{"compound": "La3Se2SF3", "space_group": "R32", "method": "PBEsol", "m_e* [mₑ]": 0.35}
{"compound": "Bi3ScS6", "space_group": "R-3", "method": "PBEsol", "m_e* [mₑ]": 0.43}
{"compound": "HgCPN", "space_group": "P21/m", "method": "HSE06", "m_e* [mₑ]": 0.81}
{"compound": "Cd6SeS5", "space_group": "P-62m", "method": "LDA", "m_e* [mₑ]": 0.09}
{"compound": "Al6PAs2Sb3", "space_group": "P3m1", "method": "revTPSS", "m_e* [mₑ]": 0.22}
{"compound": "Th3P4-type Ti3N4", "method": "mBJ", "m_e* [mₑ]": 0.50}
{"compound": "Sc2KRbS4", "space_group": "P-6m2", "method": "r2SCAN", "m_e* [mₑ]": 0.72}
{"compound": "NbInF6", "space_group": "Fm-3m", "method": "r2SCAN", "remark": "doubtful", "m_e* [mₑ]": 7.47}